Relaxed structures from a DFT study of CH4 adsorbed on Al-terminated Al3Ta(110) precovered with 8.6 CH3 per nm²

They can include metastable forms and reference structures, such as a clean host or a free molecule. Learned potentials proposed many of the starting structures, and made any amorphous part.

A slab (Al66C13H40Ta18), relaxed in rev-vdW-DF2 with the first 48 atoms held:
137
Lattice="10.8783 0 0 -2.7196 12.8247 0 0 0 27.5" pbc="T T F"
Al 1.36 2.138 6
Al 4.079 2.138 6
Al 6.799 2.138 6
Al 9.518 2.138 6
Al -1.36 6.412 6
Al 1.36 6.412 6
Al 4.079 6.412 6
Al 6.799 6.412 6
Al -1.36 10.687 6
Al 1.36 10.687 6
Al 4.079 10.687 6
Al 6.799 10.687 6
Al 0 0 7.36
Ta 2.72 0 7.36
Al 5.439 0 7.36
Ta 8.159 0 7.36
Ta 0 4.275 7.36
Al 2.72 4.275 7.36
Ta 5.439 4.275 7.36
Al 8.159 4.275 7.36
Al 0 8.55 7.36
Ta 2.72 8.55 7.36
Al 5.439 8.55 7.36
Ta 8.159 8.55 7.36
Al 1.36 2.138 8.72
Al 4.079 2.138 8.72
Al 6.799 2.138 8.72
Al 9.518 2.138 8.72
Al -1.36 6.412 8.72
Al 1.36 6.412 8.72
Al 4.079 6.412 8.72
Al 6.799 6.412 8.72
Al -1.36 10.687 8.72
Al 1.36 10.687 8.72
Al 4.079 10.687 8.72
Al 6.799 10.687 8.72
Ta 0 0 10.079
Al 2.72 0 10.079
Ta 5.439 0 10.079
Al 8.159 0 10.079
Al 0 4.275 10.079
Ta 2.72 4.275 10.079
Al 5.439 4.275 10.079
Ta 8.159 4.275 10.079
Ta 0 8.55 10.079
Al 2.72 8.55 10.079
Ta 5.439 8.55 10.079
Al 8.159 8.55 10.079
Al 4.068 2.147 11.449
Al 6.817 2.144 11.448
Al 1.366 2.151 11.399
Al 1.346 6.419 11.439
Al 4.094 6.437 11.443
Al 6.806 6.429 11.388
Al 1.343 10.715 11.39
Al 4.049 10.7 11.442
Al 9.544 2.104 11.476
Al 9.506 6.37 11.459
Al -1.365 10.651 11.463
Al 6.789 10.671 11.454
Ta 5.465 4.295 12.692
Ta 2.687 8.57 12.691
Ta 5.411 12.797 12.684
Ta 0.055 4.248 12.807
Ta 8.104 8.492 12.817
Ta -0.003 12.806 12.849
Al 5.461 0.108 12.944
Al 2.777 4.381 12.887
Al -0.055 8.487 12.935
Al 5.364 8.658 12.908
Al 8.147 12.754 12.947
Al 8.207 4.146 12.981
Al 1.375 2.088 13.994
Al 6.779 6.269 13.985
Al 1.353 10.587 13.983
Al 4.101 2.295 14.238
Al -1.317 6.249 14.235
Al 1.401 6.583 14.207
Al -1.452 10.507 14.249
Al 9.435 1.847 14.274
Al 6.778 2.168 14.257
Al 4.095 6.371 14.259
Al 4.029 10.684 14.259
Al 6.707 10.912 14.273
H 0.287 4.413 15.012
H 7.721 8.663 14.991
H 3.012 0.084 15.101
C 1.025 3.596 15.276
C 7.012 7.814 15.252
C 1.052 12.095 15.296
H 6.066 8.294 15.527
H 1.946 4.109 15.572
H 1.984 12.599 15.575
H 7.476 7.386 16.149
C 9.841 1.534 16.218
C 3.748 2.304 16.235
C 6.906 2.617 16.223
H 0.56 3.143 16.158
C 9.149 5.794 16.164
C 1.197 6.958 16.179
C -1.038 10.034 16.17
C 3.708 10.478 16.245
H 0.635 11.597 16.18
H 8.168 5.309 16.293
C 4.331 6.274 16.26
H -0.042 9.582 16.291
C 6.88 11.014 16.278
H -0.071 1.032 16.393
H 0.263 7.489 16.399
H 2.03 7.629 16.438
H 2.759 1.909 16.516
H 7.857 3.103 16.466
H 6.101 3.324 16.465
H -0.972 5.069 16.498
H 5.295 5.809 16.522
H -1.771 9.277 16.485
H 2.721 10.038 16.457
H 9.051 0.85 16.558
H 3.82 3.338 16.605
H 5.996 11.557 16.637
H 7.761 11.601 16.567
H 3.537 5.653 16.702
H 4.28 7.264 16.739
H 4.461 9.796 16.671
H 4.501 1.71 16.769
H 1.247 6.072 16.827
H 6.923 10.048 16.797
H 3.779 11.436 16.786
H 6.805 1.73 16.869
H 9.796 2.43 16.854
H 9.198 6.651 16.853
H -1.117 10.876 16.874
H 2.026 3.937 18.544
H 0.339 4.531 18.69
H 0.696 2.784 18.874
C 1.068 3.799 19.06
H 1.21 3.943 20.137

A slab (Al66C13H40Ta18), relaxed in rev-vdW-DF2 with the first 48 atoms held:
137
Lattice="10.8783 0 0 -2.7196 12.8247 0 0 0 27.5" pbc="T T F"
Al 1.36 2.138 6
Al 4.079 2.138 6
Al 6.799 2.138 6
Al 9.518 2.138 6
Al -1.36 6.412 6
Al 1.36 6.412 6
Al 4.079 6.412 6
Al 6.799 6.412 6
Al -1.36 10.687 6
Al 1.36 10.687 6
Al 4.079 10.687 6
Al 6.799 10.687 6
Al 0 0 7.36
Ta 2.72 0 7.36
Al 5.439 0 7.36
Ta 8.159 0 7.36
Ta 0 4.275 7.36
Al 2.72 4.275 7.36
Ta 5.439 4.275 7.36
Al 8.159 4.275 7.36
Al 0 8.55 7.36
Ta 2.72 8.55 7.36
Al 5.439 8.55 7.36
Ta 8.159 8.55 7.36
Al 1.36 2.138 8.72
Al 4.079 2.138 8.72
Al 6.799 2.138 8.72
Al 9.518 2.138 8.72
Al -1.36 6.412 8.72
Al 1.36 6.412 8.72
Al 4.079 6.412 8.72
Al 6.799 6.412 8.72
Al -1.36 10.687 8.72
Al 1.36 10.687 8.72
Al 4.079 10.687 8.72
Al 6.799 10.687 8.72
Ta 0 0 10.079
Al 2.72 0 10.079
Ta 5.439 0 10.079
Al 8.159 0 10.079
Al 0 4.275 10.079
Ta 2.72 4.275 10.079
Al 5.439 4.275 10.079
Ta 8.159 4.275 10.079
Ta 0 8.55 10.079
Al 2.72 8.55 10.079
Ta 5.439 8.55 10.079
Al 8.159 8.55 10.079
Al 4.067 2.147 11.448
Al 6.817 2.144 11.448
Al 1.367 2.151 11.4
Al 1.346 6.419 11.44
Al 4.093 6.437 11.443
Al 6.805 6.429 11.387
Al 1.342 10.714 11.391
Al 4.049 10.7 11.442
Al 9.544 2.105 11.475
Al 9.506 6.369 11.458
Al -1.365 10.651 11.464
Al 6.79 10.671 11.454
Ta 5.464 4.296 12.692
Ta 2.686 8.569 12.691
Ta 5.411 12.797 12.684
Ta 0.054 4.248 12.808
Ta 8.103 8.492 12.815
Al 5.461 0.106 12.945
Al 2.776 4.381 12.888
Al -0.055 8.485 12.935
Al 5.363 8.66 12.907
Ta -0.004 12.806 12.85
Al 8.147 12.755 12.948
Al 8.206 4.147 12.979
Al 1.376 2.089 13.996
Al 6.779 6.268 13.983
Al 1.353 10.589 13.984
Al 4.101 2.295 14.235
Al -1.317 6.249 14.235
Al 1.401 6.583 14.211
Al -1.452 10.505 14.248
Al 9.434 1.852 14.269
Al 6.778 2.168 14.255
Al 4.095 6.374 14.258
Al 4.029 10.685 14.26
Al 6.707 10.912 14.272
H 0.284 4.406 15.025
H 7.719 8.665 14.986
H 3.005 0.082 15.111
C 7.009 7.817 15.246
C 1.025 3.592 15.286
C 1.045 12.093 15.302
H 6.063 8.298 15.521
H 1.947 4.105 15.577
H 1.976 12.597 15.585
H 7.472 7.39 16.145
C 9.835 1.531 16.211
C 3.753 2.315 16.232
C 6.906 2.622 16.22
H 0.566 3.132 16.168
C 9.143 5.798 16.164
C 1.201 6.946 16.186
C -1.03 10.01 16.162
C 3.714 10.485 16.248
H 0.628 11.586 16.182
H 8.163 5.313 16.291
C 4.339 6.28 16.258
H -0.031 9.562 16.273
C 6.893 11.012 16.276
H -0.082 1.024 16.384
H 0.267 7.474 16.411
H 2.033 7.617 16.448
H 9.04 0.85 16.547
H 2.76 1.934 16.513
H 7.859 3.106 16.462
H 6.103 3.331 16.459
H -0.978 5.075 16.504
H 5.306 5.82 16.517
H -1.758 9.242 16.465
H 2.726 10.047 16.464
H 3.837 3.349 16.6
H 6.011 11.553 16.643
H 7.776 11.6 16.556
H 3.55 5.655 16.704
H 4.285 7.271 16.735
H 4.467 9.803 16.674
H 4.498 1.712 16.768
H 1.252 6.056 16.829
H 9.189 6.658 16.85
H 6.944 10.046 16.794
H 3.787 11.445 16.785
H 6.803 1.737 16.867
H 9.794 2.423 16.853
H -1.114 10.839 16.88
H 2.093 0.18 18.073
H -2.221 12.579 18.78
C 1.431 0.308 18.94
H 1.205 1.373 19.068
H -0.784 12.754 19.836

A slab (Al66C13H40Ta18), relaxed in rev-vdW-DF2 with the first 48 atoms held:
137
Lattice="10.8783 0 0 -2.7196 12.8247 0 0 0 27.5" pbc="T T F"
Al 1.36 2.138 6
Al 4.079 2.138 6
Al 6.799 2.138 6
Al 9.518 2.138 6
Al -1.36 6.412 6
Al 1.36 6.412 6
Al 4.079 6.412 6
Al 6.799 6.412 6
Al -1.36 10.687 6
Al 1.36 10.687 6
Al 4.079 10.687 6
Al 6.799 10.687 6
Al 0 0 7.36
Ta 2.72 0 7.36
Al 5.439 0 7.36
Ta 8.159 0 7.36
Ta 0 4.275 7.36
Al 2.72 4.275 7.36
Ta 5.439 4.275 7.36
Al 8.159 4.275 7.36
Al 0 8.55 7.36
Ta 2.72 8.55 7.36
Al 5.439 8.55 7.36
Ta 8.159 8.55 7.36
Al 1.36 2.138 8.72
Al 4.079 2.138 8.72
Al 6.799 2.138 8.72
Al 9.518 2.138 8.72
Al -1.36 6.412 8.72
Al 1.36 6.412 8.72
Al 4.079 6.412 8.72
Al 6.799 6.412 8.72
Al -1.36 10.687 8.72
Al 1.36 10.687 8.72
Al 4.079 10.687 8.72
Al 6.799 10.687 8.72
Ta 0 0 10.079
Al 2.72 0 10.079
Ta 5.439 0 10.079
Al 8.159 0 10.079
Al 0 4.275 10.079
Ta 2.72 4.275 10.079
Al 5.439 4.275 10.079
Ta 8.159 4.275 10.079
Ta 0 8.55 10.079
Al 2.72 8.55 10.079
Ta 5.439 8.55 10.079
Al 8.159 8.55 10.079
Al 4.068 2.147 11.449
Al 6.817 2.143 11.449
Al 1.366 2.151 11.399
Al 1.346 6.419 11.439
Al 4.094 6.437 11.443
Al 6.806 6.429 11.388
Al 1.343 10.715 11.39
Al 4.049 10.7 11.442
Al 9.544 2.104 11.476
Al 9.506 6.37 11.459
Al -1.365 10.651 11.463
Al 6.789 10.671 11.454
Ta 5.465 4.295 12.692
Ta 2.687 8.569 12.691
Ta 5.411 12.797 12.684
Ta 0.055 4.248 12.807
Ta 8.104 8.492 12.817
Ta -0.003 12.806 12.848
Al 5.461 0.107 12.944
Al 2.777 4.381 12.887
Al -0.055 8.486 12.935
Al 5.364 8.658 12.908
Al 8.147 12.754 12.947
Al 8.207 4.146 12.981
Al 1.375 2.088 13.993
Al 6.779 6.268 13.985
Al 1.353 10.587 13.983
Al 4.101 2.295 14.238
Al -1.316 6.249 14.235
Al 1.401 6.583 14.207
Al -1.452 10.507 14.249
Al 9.435 1.847 14.273
Al 6.778 2.168 14.257
Al 4.095 6.371 14.259
Al 4.029 10.684 14.259
Al 6.707 10.912 14.274
H 0.287 4.412 15.012
H 7.721 8.663 14.991
H 3.012 0.084 15.101
C 1.025 3.595 15.276
C 7.012 7.814 15.251
C 1.051 12.095 15.296
H 6.066 8.294 15.527
H 1.946 4.108 15.572
H 1.984 12.599 15.575
H 7.476 7.386 16.149
C 9.841 1.532 16.218
C 3.748 2.303 16.235
C 6.906 2.616 16.223
H 0.56 3.141 16.158
C 9.148 5.793 16.164
C 1.197 6.956 16.18
C -1.037 10.033 16.169
C 3.708 10.478 16.245
H 0.634 11.597 16.18
H 8.168 5.309 16.292
C 4.332 6.274 16.26
H -0.041 9.581 16.29
C 6.88 11.014 16.279
H -0.071 1.031 16.392
H 0.264 7.487 16.4
H 2.03 7.626 16.439
H 2.76 1.909 16.516
H 7.858 3.103 16.467
H 6.101 3.323 16.465
H -0.972 5.067 16.497
H 5.296 5.809 16.521
H -1.771 9.275 16.484
H 2.721 10.037 16.457
H 9.05 0.849 16.557
H 3.82 3.338 16.605
H 5.996 11.556 16.638
H 7.761 11.6 16.567
H 3.538 5.653 16.702
H 4.281 7.264 16.739
H 4.461 9.796 16.671
H 4.501 1.709 16.769
H 1.247 6.07 16.828
H 6.924 10.047 16.797
H 3.779 11.435 16.786
H 6.805 1.729 16.869
H 9.795 2.428 16.853
H 9.198 6.65 16.853
H -1.116 10.874 16.874
H 2.011 3.895 18.541
H 0.327 4.5 18.683
H 0.673 2.752 18.876
C 1.051 3.765 19.057
H 1.195 3.914 20.133

A slab (Al66C13H40Ta18), relaxed in rev-vdW-DF2 with the first 48 atoms held:
137
Lattice="10.8783 0 0 -2.7196 12.8247 0 0 0 27.5" pbc="T T F"
Al 1.36 2.138 6
Al 4.079 2.138 6
Al 6.799 2.138 6
Al 9.518 2.138 6
Al -1.36 6.412 6
Al 1.36 6.412 6
Al 4.079 6.412 6
Al 6.799 6.412 6
Al -1.36 10.687 6
Al 1.36 10.687 6
Al 4.079 10.687 6
Al 6.799 10.687 6
Al 0 0 7.36
Ta 2.72 0 7.36
Al 5.439 0 7.36
Ta 8.159 0 7.36
Ta 0 4.275 7.36
Al 2.72 4.275 7.36
Ta 5.439 4.275 7.36
Al 8.159 4.275 7.36
Al 0 8.55 7.36
Ta 2.72 8.55 7.36
Al 5.439 8.55 7.36
Ta 8.159 8.55 7.36
Al 1.36 2.138 8.72
Al 4.079 2.138 8.72
Al 6.799 2.138 8.72
Al 9.518 2.138 8.72
Al -1.36 6.412 8.72
Al 1.36 6.412 8.72
Al 4.079 6.412 8.72
Al 6.799 6.412 8.72
Al -1.36 10.687 8.72
Al 1.36 10.687 8.72
Al 4.079 10.687 8.72
Al 6.799 10.687 8.72
Ta 0 0 10.079
Al 2.72 0 10.079
Ta 5.439 0 10.079
Al 8.159 0 10.079
Al 0 4.275 10.079
Ta 2.72 4.275 10.079
Al 5.439 4.275 10.079
Ta 8.159 4.275 10.079
Ta 0 8.55 10.079
Al 2.72 8.55 10.079
Ta 5.439 8.55 10.079
Al 8.159 8.55 10.079
Al 4.068 2.147 11.449
Al 6.817 2.144 11.449
Al 1.366 2.151 11.399
Al 1.346 6.419 11.439
Al 4.094 6.437 11.443
Al 6.806 6.429 11.388
Al 1.343 10.715 11.39
Al 4.049 10.7 11.442
Al 9.544 2.104 11.476
Al 9.506 6.37 11.459
Al -1.365 10.651 11.463
Al 6.789 10.671 11.454
Ta 5.464 4.295 12.693
Ta 2.687 8.569 12.691
Ta 5.411 12.797 12.684
Ta 0.055 4.248 12.807
Ta 8.103 8.492 12.817
Ta -0.003 12.806 12.849
Al 5.461 0.108 12.944
Al 2.777 4.381 12.887
Al -0.055 8.486 12.935
Al 5.364 8.658 12.908
Al 8.147 12.754 12.947
Al 8.206 4.146 12.981
Al 1.375 2.088 13.994
Al 6.779 6.269 13.985
Al 1.353 10.587 13.983
Al 4.1 2.295 14.239
Al -1.317 6.249 14.235
Al 1.401 6.583 14.208
Al -1.452 10.507 14.249
Al 9.435 1.846 14.273
Al 6.778 2.168 14.257
Al 4.095 6.372 14.259
Al 4.029 10.684 14.259
Al 6.707 10.912 14.274
H 0.286 4.412 15.013
H 7.721 8.663 14.991
H 3.011 0.084 15.101
C 1.024 3.595 15.277
C 7.012 7.815 15.251
C 1.051 12.095 15.296
H 6.066 8.295 15.526
H 1.945 4.108 15.573
H 1.983 12.599 15.575
H 7.476 7.387 16.149
C 9.84 1.533 16.218
C 3.746 2.304 16.236
C 6.905 2.617 16.223
H 0.559 3.141 16.159
C 9.147 5.793 16.164
C 1.197 6.955 16.181
C -1.037 10.033 16.169
C 3.708 10.478 16.245
H 0.634 11.597 16.18
H 8.166 5.309 16.292
C 4.332 6.275 16.26
H -0.041 9.581 16.29
C 6.88 11.014 16.279
H -0.072 1.032 16.393
H 0.263 7.486 16.401
H 2.03 7.625 16.44
H 2.758 1.908 16.516
H 7.856 3.103 16.467
H 6.1 3.324 16.465
H -0.974 5.067 16.497
H 5.297 5.81 16.521
H -1.771 9.276 16.484
H 2.721 10.037 16.457
H 9.05 0.849 16.557
H 3.817 3.338 16.606
H 5.996 11.556 16.638
H 7.761 11.6 16.567
H 3.539 5.654 16.703
H 4.281 7.265 16.739
H 4.461 9.796 16.671
H 4.499 1.71 16.77
H 1.247 6.068 16.828
H 6.924 10.047 16.797
H 3.779 11.436 16.786
H 6.804 1.73 16.869
H 9.794 2.428 16.853
H 9.197 6.65 16.853
H -1.116 10.874 16.874
H 1.959 3.838 18.558
H 0.302 4.512 18.698
H 0.58 2.756 18.925
C 0.999 3.757 19.082
H 1.155 3.922 20.155

A slab (Al66C13H40Ta18), relaxed in rev-vdW-DF2 with the first 48 atoms held:
137
Lattice="10.8783 0 0 -2.7196 12.8247 0 0 0 27.5" pbc="T T F"
Al 1.36 2.138 6
Al 4.079 2.138 6
Al 6.799 2.138 6
Al 9.518 2.138 6
Al -1.36 6.412 6
Al 1.36 6.412 6
Al 4.079 6.412 6
Al 6.799 6.412 6
Al -1.36 10.687 6
Al 1.36 10.687 6
Al 4.079 10.687 6
Al 6.799 10.687 6
Al 0 0 7.36
Ta 2.72 0 7.36
Al 5.439 0 7.36
Ta 8.159 0 7.36
Ta 0 4.275 7.36
Al 2.72 4.275 7.36
Ta 5.439 4.275 7.36
Al 8.159 4.275 7.36
Al 0 8.55 7.36
Ta 2.72 8.55 7.36
Al 5.439 8.55 7.36
Ta 8.159 8.55 7.36
Al 1.36 2.138 8.72
Al 4.079 2.138 8.72
Al 6.799 2.138 8.72
Al 9.518 2.138 8.72
Al -1.36 6.412 8.72
Al 1.36 6.412 8.72
Al 4.079 6.412 8.72
Al 6.799 6.412 8.72
Al -1.36 10.687 8.72
Al 1.36 10.687 8.72
Al 4.079 10.687 8.72
Al 6.799 10.687 8.72
Ta 0 0 10.079
Al 2.72 0 10.079
Ta 5.439 0 10.079
Al 8.159 0 10.079
Al 0 4.275 10.079
Ta 2.72 4.275 10.079
Al 5.439 4.275 10.079
Ta 8.159 4.275 10.079
Ta 0 8.55 10.079
Al 2.72 8.55 10.079
Ta 5.439 8.55 10.079
Al 8.159 8.55 10.079
Al 4.068 2.147 11.449
Al 6.817 2.143 11.449
Al 1.366 2.151 11.399
Al 1.346 6.419 11.439
Al 4.094 6.437 11.443
Al 6.806 6.429 11.388
Al 1.343 10.715 11.39
Al 4.049 10.7 11.442
Al 9.544 2.104 11.476
Al 9.506 6.37 11.459
Al -1.365 10.651 11.463
Al 6.789 10.671 11.454
Ta 5.464 4.295 12.693
Ta 2.687 8.569 12.691
Ta 5.411 12.797 12.684
Ta 0.055 4.248 12.807
Ta 8.103 8.492 12.817
Ta -0.003 12.806 12.849
Al 5.461 0.107 12.944
Al 2.777 4.381 12.887
Al -0.055 8.486 12.935
Al 5.364 8.657 12.908
Al 8.147 12.754 12.947
Al 8.206 4.146 12.98
Al 1.375 2.088 13.994
Al 6.779 6.269 13.985
Al 1.353 10.587 13.983
Al 4.1 2.295 14.238
Al -1.317 6.249 14.234
Al 1.401 6.583 14.208
Al -1.452 10.507 14.249
Al 9.435 1.847 14.273
Al 6.778 2.168 14.257
Al 4.095 6.371 14.259
Al 4.029 10.684 14.259
Al 6.707 10.912 14.273
H 0.286 4.412 15.012
H 7.721 8.663 14.991
H 3.012 0.084 15.101
C 1.024 3.595 15.276
C 7.012 7.814 15.251
C 1.052 12.095 15.296
H 6.066 8.295 15.526
H 1.945 4.108 15.572
H 1.984 12.599 15.575
H 7.476 7.386 16.149
C 9.84 1.532 16.217
C 3.747 2.303 16.235
C 6.905 2.616 16.223
H 0.558 3.142 16.158
C 9.147 5.793 16.163
C 1.196 6.955 16.18
C -1.037 10.034 16.17
C 3.708 10.477 16.245
H 0.635 11.596 16.18
H 8.165 5.309 16.291
C 4.332 6.274 16.26
H -0.041 9.582 16.29
C 6.88 11.014 16.279
H -0.072 1.031 16.392
H 0.263 7.488 16.4
H 2.03 7.624 16.44
H 2.758 1.909 16.516
H 7.856 3.103 16.467
H 6.1 3.323 16.465
H -0.975 5.066 16.496
H 5.295 5.808 16.521
H -1.771 9.276 16.485
H 2.721 10.036 16.456
H 9.05 0.848 16.556
H 3.819 3.338 16.606
H 5.996 11.555 16.638
H 7.761 11.6 16.567
H 3.537 5.654 16.702
H 4.282 7.265 16.739
H 4.461 9.795 16.671
H 4.5 1.709 16.77
H 1.244 6.069 16.828
H 6.924 10.047 16.796
H 3.778 11.435 16.786
H 6.805 1.729 16.868
H 9.794 2.428 16.853
H 9.197 6.649 16.853
H -1.117 10.875 16.874
H 1.99 3.927 18.543
H 0.303 4.518 18.689
H 0.663 2.772 18.879
C 1.034 3.789 19.061
H 1.178 3.936 20.137
